Calculated properties

Formula	Space group	System	Functional	Remark	Result
β-Si3N4	P63/m	Fe on Si's site	r2SCAN with HSE06 band edges	such peaks were too low in GaN; this method missed its lab check on levels	E_em (radiative h⁺ capture, initial charge -2) 3.48 eV
C substituting for O in a TiN(001)/monoclinic ZrO₂(010)/TiN(001) stack carrying 5.5 extra O atoms per nm²	-	0.8 Å from the electrode's outer plane at interface 1, at a site bonded to 1 Ti + 2 Zr, 9.2×10¹³ per cm²	GGA-PBEsol	one site in one model; the defect moves or rebonds away from this site; includes another atom's leaving its site; includes a wider rearrangement of the stack; not checked against measurements	energy to form the defect with electrons exchanged at the electrode Fermi level and atoms with graphite and free O₂ molecules 4.32 eV
amorphous SiO₂ with a surface Si-CH₃ density of 4.1 nm⁻²	-	etch step (*O)3Si(CH3) + HF(g) + HF(g) → (*O)3SiF + CH4(g) + HF(g) (HF replacing CH3, with a second HF as the proton's relay), at the Si that starts bonded to O at 1.61, O at 1.64, O at 1.66 and C at 1.84 Å, whose 1.84 Å bond breaks, 1.45 nm² cell	r2SCAN+rVV10	one patch of a glass that a learned potential made; one site of one small amorphous model; charges from the smooth valence density	AIM atomic charge of the reacting Si at the TS geometry 3.16 e; AIM atomic charge of the reacting C at the TS geometry -0.73 e
the gas-phase dissociation TiCl(NH2)3 → Ti(NH2)3 + Cl	-	-	r2SCAN-D4//ωB97X-D3(BJ)	not checked against measurements	ΔE_diss(0 K) 4.73 eV
CH₃CHNCH₃* → CH₃CNCH₃* + H* on Ru(10-11)	-	-	r2SCAN+rVV10//rev-vdW-DF2	not checked against measurements	energy change of the surface reaction, each species adsorbed on its own -0.65 eV
amorphous ternary oxide containing indium and zinc in a mole ratio of 5 to 1	-	O atom (bonded to 4 In; 3.24 Å from the defect) at an O vacancy holding one H (charge +1; as H on metal; the missing O was bonded to 3 In; nearest metals In at 2.1 Å, In at 2.3 Å, In at 2.5 Å, In at 3.1 Å and In at 3.2 Å)	LAK on r2SCAN geometries	such values missed their lab check; a learned potential made the glass	¹⁷O quadrupole coupling constant (C_Q) 2.17 MHz
RhCl(PF₃)₂ on Rh(111)	-	-	RPBE//rev-vdW-DF2	the same calculation in rev-vdW-DF2 missed its lab check	adsorption energy (negative values indicate binding) -1.48 eV; formation energy relative to Rh(s), HCl(g), HF(g), PH₃(g) and H₂(g) -3.60 eV
pristine iridium (111) substrate	-	surface Ir atom (bonded to 9 Ir, and to N of the adsorbate; 0.1 Å above the adsorbate-free surface's top heavy atom) beside intact adsorbed NMe3, coverage 0.98 per nm²	r2SCAN on r2SCAN+rVV10 geometries	-	initial-state Bader charge of Ir (no core hole) 0.10 e; Bader charge on Ir in the core-hole state, including the charge of the hole -0.06 e
otherwise hydrogen-covered Al₀.₂₅Ga₀.₇₅N(0001) surface	-	reaction NH3(g) + CH3* → NH2* + CH4(g) (exchange with a surface group; the molecule's H atom bonds to the surface group's C atom, and the rest of the molecule stays on the surface) at a surface Ga atom, H on three top atoms in four, a neighbouring Ga bears H, 1.04 nm² cell	HSE06-D3(BJ)//r2SCAN+rVV10	not checked against measurements; one random arrangement of the alloy	adsorption energy of the reactant before it reacts (negative values mean binding) -2.07 eV; ΔE_rxn from the separated reactants to the separated products -0.71 eV; pre-desorption reaction energy, from separated reactants to adsorbed products -0.64 eV
amorphous Al2O3 with 7.2 OH per nm²	-	reaction O-H* + Ru(EtCp)2 → O-Ru(EtCp)* + EtCpH (Ru(EtCp)2 = bis(ethylcyclopentadienyl)ruthenium), 1.11 nm² cell, gas at 10 Pa	transition-state theory on rev-vdW-DF2//r2SCAN+rVV10	not checked against measurements; one patch of a glass that a learned potential made; the slab has a lower form	Arrhenius activation energy for product desorption into the gas phase at 250 °C 1.01 eV; decadic logarithm of the rate constant for release of the gaseous product from the surface in s⁻¹ at 250 °C 10.5
cobalt aluminide	Pm-3m	suspended (100)-oriented film, 1.84 nm in thickness,, 13 atomic layers, both faces Al-terminated, 300 K, current along [011]	r2SCAN on rescaled PBEsol geometries	not checked against measurements	Sharvin conductance per unit width with E_F shifted by -0.2 eV 11.8 G₀/nm; Sharvin conductance per unit width with E_F shifted by -0.1 eV 11.7 G₀/nm; Sharvin conductance per unit width with E_F shifted by +0.1 eV 11.4 G₀/nm; Sharvin conductance per unit width with E_F shifted by +0.2 eV 13.8 G₀/nm
aqueous Si–Si hydrolysis of the silicon model cluster SiH₂(OH)–SiH₂OH	-	3 further explicit waters, in pure water, associative path	PBE0-D3(BJ)/SMD//B3LYP-D4	this method missed its lab check	Gibbs free energy of the reactant complex relative to the separated reactants at 25 °C 1.7 kJ/mol; ΔG for forming the first intermediate, an adduct, from the separate reactants at 25 °C 85.6 kJ/mol; ΔG(separated reactants → TS2) for Si–Si bond cleavage at 25 °C 106.7 kJ/mol; ΔG(IM2) relative to isolated reactants (bond cleaved, new group on central atom, T = 25 °C) 74.5 kJ/mol; Gibbs free energy of TS3 (3 H transfers) relative to the separated reactants at 25 °C 68.3 kJ/mol; Gibbs free energy change from the separated reactants to the product complex at 25 °C -89.9 kJ/mol
amorphous In-Ga-Zn oxide (In:Ga:Zn = 2:1:3)	-	O atom (bonded to 1 In, 1 Ga and 2 Zn; 3.56 Å from the defect) at interstitial H (charge +1; as a hydroxyl; nearest metals Zn at 2.5 Å, In at 2.7 Å, In at 2.7 Å, In at 2.7 Å and Zn at 2.9 Å)	HSE06 on r2SCAN geometries	such values missed their lab check; a learned potential made the glass; includes a lasting rearrangement of the glass	¹⁷O quadrupole coupling constant (C_Q) -3.06 MHz
TiAl3	I4/mmm	Ag migration by the vacancy mechanism, on Al's site, paired with a vacancy of Al	r2SCAN meta-GGA	not checked against measurements; activation energies built on it missed their lab check	migration barrier within the (001) plane 1.24 eV; upper bound on the migration barrier for three-dimensional diffusion 1.92 eV; maximum saddle-point energy of the dopant-moving jumps, with the lowest dopant–vacancy pair as zero 1.24 eV
non-crystalline HfO₂ confined between the (001) faces of two TiN electrodes	-	O atom (bonded to 1 Al at 1.84 Å and 2 Hf at 2.01 to 2.15 Å; bonded to the added Al; 4.4 Å into the amorphous HfO2 from the electrode's outer plane) at Al on N's site (2.6 Å into the amorphous HfO2 from the electrode's outer plane) in a stack	r2SCAN ΔSCF	atoms' shifts narrowly missed their lab check; one small model of the interface; the stack has a lower, rebuilt form; includes a wider rearrangement of the stack; atoms move off their sites	E_B(O 1s, with defect) − E_B(O 1s, same atom without defect) 1.22 eV
gas-phase dissociation Ge(dmamp)⁻ (rearranged) → Ge⁻ + dmamp	-	dmamp: 1-dimethylamino-2-methyl-2-propoxo	ωB97M-V//ωB97X-D3(BJ)	not checked against measurements	E_diss at 0 K 3.21 eV
4H-silicon carbide	-	pair made of a carbon vacancy and a substitutional phosphorus impurity at the silicon site, 4H polytype, charge 0, spin 1/2, on the quasi-cubic site of C and the quasi-cubic site of Si, about Cs symmetry, nucleus: C with 1 P at 1.86 Å and 3 Si at 1.89 to 1.91 Å, 4.78 Å from the atom with the most spin	DD-PBE0 on HSE06 geometries	-	isotropic HFCC for ¹³C 9.12 MHz; dipolar ¹³C hyperfine coupling constant T (A∥ = a_iso + 2T) 1.86 MHz; ∫(ρ↑ − ρ↓) dV over the atom's Voronoi cell 0.018 electrons
[In(C₂H₇NO)(OH)(H₂O)₃]²⁺ dissolved in water	-	distorted octahedral, singlet, ligand bound by 1 alcohol OH and 1 amine N, protonated at coordinated alcohol O; ligand, in any protonation state: ethanolamine	B3LYP-D4/C-PCM with no outer waters	-	length of the bond between In and the amine N of the ligand 2.241 Å; bond length from In to the ligand's alcohol OH 2.297 Å; In–O(hydroxide) bond distance 2.048 Å; shortest indium–water bond length 2.254 Å; longest In–OH2 bond length 2.269 Å
zinc-blende indium phosphide	F-43m	substitutional erbium impurity at the indium site, neutral, 1e20 defects/cm³	HSE06 (partly with r2SCAN force constants) + T-matrix and Boltzmann transport	the same calculation in r2SCAN missed its lab check	average defect scattering rate of 0.5 THz phonons from the force-constant difference alone 0.083 ns⁻¹; average defect scattering rate of 1 THz phonons from the force-constant difference alone 1.9 ns⁻¹; average defect scattering rate of 1.5 THz phonons from the force-constant difference alone 22 ns⁻¹; average defect scattering rate of 2 THz phonons from the force-constant difference alone 40 ns⁻¹; average defect scattering rate of 3 THz phonons from the force-constant difference alone 12 ns⁻¹
clean RuAl(110) slab	-	surface Ru atom (bonded to H, 6 Al and 4 Ru; level with the adsorbate-free surface's top heavy atom) beside reacted Si(OEt)4 (split into C6H15O3Si (on Al and Ru) and C2H5O (on Al and Ru)), coverage 1.00 per nm²	PBEsol ΔSCF on r2SCAN+rVV10 geometries	its lab check passed, but had no case like this; other products may be lower	Ru 3d5/2 BE shift from the substrate signal -0.20 eV
Os2Al3-type Os2Al3(110) with a flat, clean surface	-	primitive surface cell	PBEsol + Boltzmann transport	the same calculation in r2SCAN missed its lab check on pure metals	fraction of drift momentum lost in surface scattering, 1 - p (0 if specular) 0.355; (ρ_film − ρ_0)·t/2 for a thick film with two identical surfaces, averaged over current directions 19.60 μΩ cm nm; resistivity increase due to surface scattering times film thickness, per surface, for thick films carrying current along [1-10] 13.72 μΩ cm nm; resistivity increase due to surface scattering times film thickness, per surface, for thick films carrying current along [001] 25.46 μΩ cm nm; non-specularity 1 − p of electron scattering, unrelaxed geometry (0 if specular) 0.316; resistivity size-effect coefficient per surface, Δρ × t, thick-film limit, diffuse limit (p = 0) 55.19 μΩ cm nm
Cl-covered Ge(110)	-	reaction SiH4(g) + Cl* → H* + SiH3Cl(g) (exchange with a surface group; the two bonds swap partners) at a surface Ge atom, 1.36 nm² cell	ωB97M-V//r2SCAN+rVV10 with a CCSD(T) cluster correction	not checked against measurements; includes the strain of a crowded layer	ΔE‡ (from the adsorbed state) 2.07 eV; transition-state energy relative to the separated reactants 1.87 eV; reverse activation energy from the adsorbed products 2.81 eV; overall energy barrier including desorption (largest rise from any state to a later one) 2.07 eV
H-terminated Si(111) with one H per top-layer Si atom	-	etch step (*Si)SiF3 + HF(g) + H2O(g) → *SiH + H2O(g) + SiF4(g) (HF breaking the last Si-Si back bond, with H2O as the proton's relay; once the site has reacted with 2 HF), 1.15 nm² cell	HSE06-D3(BJ)//r2SCAN+rVV10 with a ωB97M-V cluster correction	not checked against measurements; the product probably lies well above its usual form	ΔE_rxn (separated reactants → separated products) -0.96 eV
In-Ga-Zn oxide (amorphous, 2:3:1 metal atomic ratio)	-	Zn atom (bonded to 4 O; 2.80 Å from the defect) at interstitial H (charge +1; as a hydroxyl; nearest metals Ga at 2.4 Å, Ga at 2.7 Å, In at 2.7 Å, Zn at 2.8 Å and Ga at 2.9 Å)	r2SCAN meta-GGA	not checked against measurements; a learned potential made the glass; without the cell's charged background, about 0.2 eV higher per unit of positive charge; with the core hole its sign may differ	initial-state contribution to the Zn 1s binding energy shift from the average over Zn atoms in the defect-free film 0.02 eV; initial-state Zn 1s core-level binding energy shift relative to the same atom in the defect-free structure 0.10 eV